DFT results

PBEsol gives LiTiSi2O6 in C2/c a maximum local spin moment of 0.686 μ_B.